Simulation summary

Compound  Space group  System  expt.  Method  Remark  Static ε_r
MgPbP2  I-42d  -  -  GAM  doubtful  15.1
AlGaN2  R3m  under biaxial strain of -1.6% in the (0001) plane  -  DFT-r2SCAN  -  8.6
O2Si  I-4  -  O2Si (amorphous, vitreous silica): static permittivity 3.8 (293 K)  DFT-r2SCAN  -  3.6
Ag2AsO8PSr2  Amm2  -  -  DFT-r2SCAN  -  10.3
Cu3TaSe3Te  R3m  -  -  DFT-PBEsol  -  8.4
La2S2Se  Immm  -  -  DFT-PBEsol  -  13.7
CaTlO6I  P312  -  -  GAM  -  12.0
KNa2RbS3SeZr  Cm  -  -  DFT-r2SCAN  doubtful: the cells may differ in a second way, such as a distortion that only some of them made, so their differences needn't come from the stated change  5.5
CsF4K2Tl  Cm  -  -  DFT-r2SCAN  -  12.5
Al2GaN6Sc3  P3m1  -  -  DFT-PBEsol  -  11.8
AuBrNa2  Fm-3m  -  -  DFT-PBEsol  doubtful  14.9
H6LaNaRu  F-43m  -  -  DFT-r2SCAN  -  11.9
CsH4K3  I4/mmm  under biaxial strain of +2.4% in the (001) plane  -  r2SCAN+D3(BJ)  -  12.9
LaS4Tl2Y  P2/m  -  -  DFT-PBEsol  -  24.4
LuO5SSbZn2  P1  -  -  DFT-PBEsol  doubtful  18.2
Al3Ga2Sb5  R3m  4 GPa  -  DFT-PBEsol  doubtful  14.3